Computed values

compound; symmetry; system; functional; remark; result
ZrSiO4; I41/amd; F on O's site next to a vacancy of Si, charge 0, spin 1/2, about Cs symmetry, nucleus: Zr with 8 O at 2.14 to 2.20 Å, 2.16 Å from the atom with the most spin; DD-PBE0 on HSE06 geometries; -; "e²qQ/h (⁹¹Zr) 1.33 MHz; Voronoi atomic spin population ρ -0.017 electrons"
HfZrO4 (HZO); Pc; F-for-O substitution paired with a F-for-O substitution, polar orthorhombic phase, Hf and Zr in alternate (001) planes, charge +1, spin 1/2, on the O site with 1 Hf and 2 Zr at a mean 2.11 Å and the O site with 2 Hf and 1 Zr at a mean 2.11 Å, about C1 symmetry, nucleus: Zr with 5 O at 2.13 to 2.22 Å and 2 F at 2.18 to 2.33 Å, with the most spin; DD-PBE0 on HSE06 geometries; "not checked against measurements; this charge is never the stable one; the sign means little, as η is near 1"; e²qQ/h (⁹¹Zr) 47.6 MHz
monoclinic zirconia; P2_1/c; Ge-for-Zr substitution paired with F at an interstitial site, charge 0, spin 1/2, about C1 symmetry, nucleus: Zr with 8 O at 2.05 to 2.38 Å, 2.23 Å from the atom with the most spin; DD-PBE0 on HSE06 geometries; a lower, rearranged state exists; "e²qQ/h (⁹¹Zr) 26.7 MHz; Voronoi atomic spin population ρ -0.014 electrons"
hexagonal lanthanum oxide; -; Zr-for-La substitution paired with an O vacancy defect, charge +2, spin 1/2, on the O site with 4 La at a mean 2.39 Å, about C3v symmetry, nucleus: Zr with 6 O at 2.14 to 2.18 Å, part of the defect, 4.04 Å from the atom with the most spin; DD-PBE0 on HSE06 geometries; not checked against measurements; e²qQ/h (⁹¹Zr) -36.6 MHz